DFT results

1. Li2ZnGeO4 [Pc]: r2SCAN+rVV10 incompressibility 94 GPa
2. spinel CdIn2O4 [Fd-3m], (100) surface: r²SCAN valence band maximum below the vacuum level 5.9 eV
3. Na3La2B3O9 [Amm2]: r²SCAN mean atomic volume 12 A^3/atom
4. Rb2V3O8 [P4bm]: r2SCAN+U+rVV10 shear modulus G 23 GPa, Young's modulus E 59 GPa
5. ordered MgSe0.8S0.2 [Cmc2_1]: HSEsol enthalpy of formation -1.4 eV/atom
6. Sc6GeS3(30-1) slab [P2_1/m]: r²SCAN surface energy per unit area 1.0 J m⁻²
7. YCo3Ga2 [P6/mmm]: r²SCAN net magnetic moment μ 0.0 μ_B/atom
8. Ti5PtBa6O18 [P3m1], element: Pt: PBEsol+U+V average U value from linear response theory 5.50 eV, mean extended Hubbard parameter V for metal–ligand pairs (linear response) 1.00 eV, d-projected weight at the valence-band maximum (VBM) within PBEsol+U+V 10 %
9. Cu2MgCa2 [C2/c]: RPBE hydrogen adsorption energy calculated with the RPBE functional -0.37 eV
10. IrLuSi [Pnma]: r²SCAN incompressibility 168 GPa
11. MgPt5 [Cmmm], (010) surface: r²SCAN electron work function 5.5 eV
12. orthorhombic perovskite VCaO3: r²SCAN calculated density 4.33 g/cc, signed distance to the hull of all other phases (positive above) -14 meV/atom, cohesive energy (E_coh) 6.08 eV/atom, D(E_F) 0.31 per eV per atom; vs measured: density 4.291 g/cm³ (perovskite type, X-ray cell volume)
13. TiHf3Sr4O12 [P-1]: HSE06 computed band gap 4.3 eV
14. BiSbTe3 [P2/m], interstitial Se: r2SCAN+rVV10, against HSE06's band edges trap depth of the deepest defect level, relative to the nearest band edge 0.15 eV
15. PtSr3P4 [Immm]: r²SCAN enthalpy of formation -1.1 eV/atom
16. TaTe5 [Cmcm], (041) surface: r²SCAN electron work function 4.3 eV